Calculations on Y₄CoSc₃W₄O₂₄ (space group P1, No. 1) with HSE06 yield a theoretical bandgap of 3.51 eV. With DD-r²SCANH with spin-orbit coupling, we obtain for K₂HgCl₄ (space group Pbam, No. 55) a theoretical bandgap of 5.31 eV. With r²SCAN+U, we obtain for Ni₅O₈ (space group P6₃mc, No. 186) a theoretical bandgap of 0.24 eV. Calculations on MgZr₄N₆ (space group C2, No. 5) with HSE06 yield a theoretical bandgap of 1.77 eV. Calculations on WSi₁₂As₆ (space group R3̄, No. 148) with HSE06 yield a theoretical bandgap of 0.06 eV. Calculations on ThVO₄Br (space group C2/m, No. 12) with DD-r²SCANH with spin-orbit coupling yield a theoretical bandgap of 3.66 eV. Calculations on KBC₅ (space group Pmm2, No. 25) with GW (G₀W₀@r²SCAN) yield a theoretical bandgap of 0.25 eV. Calculations on SnO₂ (space group P4₂/mcm, No. 132) with HSE06 yield a theoretical bandgap of 2.47 eV. Experiment gives SnO2 (rutile, P42/mnm) a band gap of 3.6 eV (direct, low temperature). Calculations on VMo₂C₂ (space group R3̄m, No. 166) with r2SCAN yield a theoretical bandgap of 0.00 eV. Calculations on BeAl9BO16 (space group R3m) with HSE06 yield a theoretical bandgap of 7.04 eV. With HSE06, we obtain for Li₃Zr₃TiNi₄In₃Pb (space group R3m, No. 160) a theoretical bandgap of 0.62 eV. With HSE06, we obtain for Na₅Ca₄V₄O₁₆F (space group I4̄, No. 82) a theoretical bandgap of 5.49 eV.